compound, space group, functional, result
CoV, P63/mmc, DFT (PBEsol), density of electronic states g(E) within roughly 0.4 eV on either side of the Fermi level 1.325 states/eV per atom; spin polarization near E_F -3.33 %; max. atomic spin moment m_s 0.218 μ_B
RuSc2MgC, P4/mmm, HSE06 hybrid DFT, density of electronic states g(E) within roughly 0.4 eV on either side of the Fermi level 0.233 states/eV per atom